Calculated properties

[r2SCAN with HSE06 band edges] O₄SrY₂ (space group Fd-3m, #227), Sr on the Y site, growth conditions giving the lowest defect formation energy (remark: further charges may be stable): defect formation energy with EF halfway between the VBM and CBM = 0.01 eV
[r2SCAN+rVV10 with HSE06 band edges] CdCu₂GeSTe₃ (space group Cm, #8), Mg substituting for Cu, growth conditions giving the lowest defect formation energy: defect formation energy with EF halfway between the VBM and CBM = 1.09 eV